Within PBEsol, iron cobalt telluride (FeCoTe2) (Imm2, orthorhombic) (-1.2% (001) biaxial strain) is found to have an average DOS within approximately ±0.2 eV of the Fermi level of 0.871 states/eV per atom, a spin polarization ratio near the Fermi energy of -8.61 %, a largest local magnetic moment (spin contribution) of 1.567 μB, a ΔE vs. the undeformed cell of 3.273 meV atom⁻¹ and a mean in-plane stress σ_∥ (positive = tensile) of -2.645 GPa.